monoclinic Yb2OS2 (space group #14), (010)-oriented surface, 10.0 Å thin film by HSE06 (remark: 4f levels left out) -> conduction band minimum below the vacuum level 3.09 eV
Hf2SnS5Se, 2D sheet by r2SCAN -> conduction band minimum below the vacuum level 5.46 eV
trigonal PtSnMoS6 (space group #149), 2D sheet, thickness 1 layer by rVV10 -> conduction band minimum below the vacuum level 5.58 eV
tetragonal Sr4PbSe5 (space group #87), (100)-oriented surface, 14.7 Å thin film by HISS+SOC -> conduction band minimum below the vacuum level 2.60 eV
trigonal HfP2O6F2 (space group #164), 2D sheet, thickness 1 layer by MGGAC -> conduction band minimum below the vacuum level 2.78 eV
tetragonal Y2VAsO8 (space group #119), (100)-oriented surface, 7.1 Å thin film by HSE06 -> conduction band minimum below the vacuum level 3.38 eV
LiH2N, neutral H vacancy in a sheet, 48-atom cell by HSEsol -> conduction band minimum below the vacuum level 2.76 eV
YbAl2Ge2 (space group P-3m1), (0001) surface, 13.5 Å film by MGGAC (remark: 4f levels left out) -> conduction band minimum below the vacuum level 4.24 eV
SnGeBi2Se5 (space group Cm), (010) surface, 5.8 Å film by PBEsol -> conduction band minimum below the vacuum level 3.59 eV
rhombohedral Cd4HgSe2Te3 (space group #160), (010)-oriented surface, 9.0 Å thin film by HSE06 -> conduction band minimum below the vacuum level 3.91 eV
YFeF6 (space group C2/m), (100) surface, 7.9 Å film by HISS -> conduction band minimum below the vacuum level 7.59 eV
Cd4ZnS4Te (space group Imm2), (100) surface, 8.3 Å film by TM -> conduction band minimum below the vacuum level 4.05 eV